tetragonal Sc2MnCdC [P4/mmm, No. 123] by DFT (r2SCAN) (remark: not the ground state; doubtful) -> bulk elastic modulus 129 GPa